Simulation summary

compound; symmetry; functional; Fermi velocity [10⁵ m/s]
Ti₃In; I4/mmm, tetragonal; DFT (r2SCAN); 2.28
La₅Ir₃; P4/ncc, tetragonal; DFT (r2SCAN); 1.92